DFT results

With DFT (PBEsol), we obtain for RhAl (CsCl prototype), Σ3 (111)[1-10] symmetric tilt grain boundary, Nb on Al site (one solute atom per 0.61 nm²) (remark: not checked against measurements) a segregation energy from a substitutional site in bulk RhAl (negative if bound) (most stable site) of -0.39 eV.